DFT results

## Al₅GaP₃Sb₃ (#25), neutral vacancy on the aluminum sublattice (next to 4 P), 24-atom cell
HLE16 results
remark: doubtful: the moment doesn't fit the electron count, so bands are partly filled on this k-mesh
net spin moment of the cell: 2.669 μB
largest spin moment on one atom: 0.413 μB